DFT results

formula & space group & case & method & remark & result \\
\hline
Rh5CuAl6 & Immm & (001) surface, 19.1 Å film & vdW-DF3-opt1 & - & mean density of states in a window of roughly ±0.2 eV centred on E$_F$ 0.360 states/eV per atom \\
Hf$_4$CoAg & P4/mmm, #123 & - & HSE06 & - & mean density of states in a window of roughly ±0.2 eV centred on E$_F$ 0.389 states/eV per atom; spin polarisation in the vicinity of the Fermi level -32.26 %; largest local magnetic moment (spin contribution) 1.641 μB \\
HfAu$_5$(010) & Cmmm, #65 & film 6.0 angstroms in thickness & vdW-DF-C09 & - & mean density of states in a window of roughly ±0.2 eV centred on E$_F$ 0.793 states/eV per atom \\
Sr$_3$RhIn$_3$Sn$_2$(10$\bar{1}$0) & P$\bar{6}$2m, #189 & film 20.0 angstroms in thickness & r2SCAN & doubtful & mean density of states in a window of roughly ±0.2 eV centred on E$_F$ 0.622 states/eV per atom \\
Ru$_3$PtNi$_2$(100) & Pmma, #51 & film 3.7 angstroms in thickness & PBEsol & doubtful & mean density of states in a window of roughly ±0.2 eV centred on E$_F$ 1.608 states/eV per atom \\
TiNb$_2$Mn$_3$(110) & P4/mmm, #123 & film 8.5 angstroms in thickness & mBEEF & doubtful & mean density of states in a window of roughly ±0.2 eV centred on E$_F$ 0.698 states/eV per atom; spin polarisation in the vicinity of the Fermi level -39.98 %; largest local magnetic moment (spin contribution) 2.911 μB \\
Au$_4$In$_2$Sb & R$\bar{3}$m, #166 & - & HSE12 & - & mean density of states in a window of roughly ±0.2 eV centred on E$_F$ 0.345 states/eV per atom \\
Mg5Y & P4/mmm & (101) surface, 16.7 Å film & HISS & doubtful & mean density of states in a window of roughly ±0.2 eV centred on E$_F$ 0.514 states/eV per atom \\
PtPdTe3S & P3m1 & sheet, 1 layer & r²SCAN+rVV10 & doubtful: the average over energy may be far from the value at the Fermi level itself, and can even change the other way & mean density of states in a window of roughly ±0.2 eV centred on E$_F$ 0.540 states/eV per atom \\
Cu$_4$As(110) & I4/m, #87 & film 12.3 angstroms in thickness & PBEsol & - & mean density of states in a window of roughly ±0.2 eV centred on E$_F$ 0.267 states/eV per atom \\
Sc$_4$AgCu & P4/mmm, #123 & - & HISS & - & mean density of states in a window of roughly ±0.2 eV centred on E$_F$ 0.697 states/eV per atom; spin polarisation in the vicinity of the Fermi level 11.10 %; largest local magnetic moment (spin contribution) 0.475 μB \\
4Hb-tantalum disulfide & - & sheet, 2L & r²SCAN+D3(BJ) & - & mean density of states in a window of roughly ±0.2 eV centred on E$_F$ 0.593 states/eV per atom \\
ZrTiN & C2/m, #12 & - & PBEsol & - & mean density of states in a window of roughly ±0.2 eV centred on E$_F$ 0.759 states/eV per atom \\
LaYRhCu & - & (110) film, ca. 10 Å thick & PBEsol & doubtful & mean density of states in a window of roughly ±0.2 eV centred on E$_F$ 0.874 states/eV per atom \\
1T-titanium ditelluride & P$\bar{3}$m1, #164 & - & rev-vdW-DF2 & - & mean density of states in a window of roughly ±0.2 eV centred on E$_F$ 0.501 states/eV per atom; Fermi velocity averaged over the Fermi surface 4.143 10⁵ m/s \\
La2NiAl4Ge2 & I4/mmm & (100) surface, 8.5 Å film & PBEsol & - & mean density of states in a window of roughly ±0.2 eV centred on E$_F$ 0.561 states/eV per atom \\
CaYIr$_2$Ga(010) & Imm2, #44 & film 8.6 angstroms in thickness & r2SCAN & doubtful & mean density of states in a window of roughly ±0.2 eV centred on E$_F$ 0.480 states/eV per atom \\
Bi$_3$TeSe$_3$(010) & P2$_1$/m, #11 & film 10.1 angstroms in thickness & PBEsol & - & mean density of states in a window of roughly ±0.2 eV centred on E$_F$ 0.242 states/eV per atom \\
HfAg & P4/nmm, #129 & - & PBEsol & - & mean density of states in a window of roughly ±0.2 eV centred on E$_F$ 0.523 states/eV per atom; Fermi velocity averaged over the Fermi surface 4.944 10⁵ m/s \\
NiCu4 & I4/mmm & - & HISS & - & mean density of states in a window of roughly ±0.2 eV centred on E$_F$ 0.286 states/eV per atom \\
CaAgGa$_4$(110) & C2/m, #12 & film 10.2 angstroms in thickness & PBEsol & - & mean density of states in a window of roughly ±0.2 eV centred on E$_F$ 0.408 states/eV per atom \\
Rh5In6 & Immm & (001) surface, 6.8 Å film & HSE06 & - & mean density of states in a window of roughly ±0.2 eV centred on E$_F$ 0.360 states/eV per atom \\
Sr$_2$Ag$_2$Ge & - & (010) film, slab thickness of about 12 Å, indexed in the ordered cell, Ag atoms nearest the surface replaced with Cd & HSE06 & - & mean density of states in a window of roughly ±0.2 eV centred on E$_F$ 0.329 states/eV per atom \\
Y$_5$SnSe$_4$(100) & I4/m, #87 & film 13.7 angstroms in thickness & PBEsol & doubtful & mean density of states in a window of roughly ±0.2 eV centred on E$_F$ 0.448 states/eV per atom \\
Hf$_2$Ni$_4$ZnGa(10$\bar{1}$0) & P$\bar{3}$m1, #164 & film 10.5 angstroms in thickness & PBEsol & - & mean density of states in a window of roughly ±0.2 eV centred on E$_F$ 0.577 states/eV per atom \\
RhZn$_2$Ga(0001) & P6$_3$/mmc, #194 & film 15.8 angstroms in thickness & HSE06 & - & mean density of states in a window of roughly ±0.2 eV centred on E$_F$ 0.406 states/eV per atom \\
Ti3NbC2N2 & R3m & (11-20) surface, 6.1 Å film & PBEsol & - & mean density of states in a window of roughly ±0.2 eV centred on E$_F$ 0.463 states/eV per atom \\
Zr$_2$TiAl$_3$(10$\bar{1}$0) & P6$_3$/mmc, #194 & film 4.7 angstroms in thickness & HSE06 & - & mean density of states in a window of roughly ±0.2 eV centred on E$_F$ 0.962 states/eV per atom \\
Ti$_6$AuAs$_2$(10$\bar{1}$0) & P$\bar{6}$2m, #189 & film 6.1 angstroms in thickness & HSE06 & - & mean density of states in a window of roughly ±0.2 eV centred on E$_F$ 0.887 states/eV per atom \\
Ta$_2$WMo$_8$(001) & C2/m, #12 & film 13.6 angstroms in thickness & r²SCAN+SOC & - & mean density of states in a window of roughly ±0.2 eV centred on E$_F$ 0.747 states/eV per atom \\
Au$_2$Ag$_8$In(001) & C2/m, #12 & film 6.2 angstroms in thickness & HSE06 & - & mean density of states in a window of roughly ±0.2 eV centred on E$_F$ 0.290 states/eV per atom \\
LaRuFeP$_2$(100) & I$\bar{4}$m2, #119 & film 7.8 angstroms in thickness & r2SCAN & - & mean density of states in a window of roughly ±0.2 eV centred on E$_F$ 0.647 states/eV per atom \\